Calculated properties

## MgPbSeTe [R3m], (11-20)-oriented surface, 4.3 Å slab
GLLB-SC results
calculated lowest direct bandgap: 3.817 eV

## Hf2Zr4C3N3 [C2/m]
GGA-PBE results
mean atomic volume: 12.5 A^3/atom

## Li2Zn2AsP [P-4m2]
GGA-PBEsol results
remark: doubtful
average electronic part of the relative permittivity: 11.11
orientationally averaged refractive index in the long-wavelength limit: 3.333

## KIn3 [Fm-3m], (110) surface, 8.0 Å film
GGA-PBEsol results
remark: doubtful
density of states N(E) averaged over approximately EF ± 0.2 eV: 0.436 states/eV per atom

## Sb2OTe2 [C2/m], sheet, 1 layer
HSE results
calculated lowest direct bandgap: 1.498 eV

## IrPdSi2 [Pmn2_1], (100)-oriented surface, 8.7 Å slab
GGA-PBE results
density of states N(E) averaged over approximately EF ± 0.2 eV: 0.413 states/eV per atom

## GaAl3O6 [R-3], (11-20)-oriented surface, 9.8 Å slab
r²SCAN+D3(BJ) results
EA: 3.72 eV

## NbSSe [P-6m2], neutral vacant selenium site (Va_Se), relative to the pure elements, supercell of 24 atoms
MACE-MPA-0 (machine-learned potential) results
remark: doubtful: it includes the strain energy of another functional's geometry
E_form: 2.72 eV

## W2S3Se [Pm], sheet, 2 layers
MACE-MPA-0+D3(BJ) (machine-learned potential) results
cleavage energy Ecl: 0.52 J/m^2

## white tin (tin), (110)-oriented surface, 6.3 Å slab
WC results
remark: doubtful
density of states N(E) averaged over approximately EF ± 0.2 eV: 0.968 states/eV per atom

## pyrite-type PtP2 [Pa-3], (001) surface, 11.4 Å film
GGA-PBEsol results
specific surface energy: 1.67 J/m^2

## Mg2CdZnTe4 [P1], neutral magnesium antisite on the zinc site (Mg_Zn) (site 2 of 2), 32-atom simulation cell
GGA-PBE results
calculated maximum bandgap in the neighbourhood of the Fermi energy: 1.482 eV
calculated HOMO-LUMO energy gap ΔEHL: 1.482 eV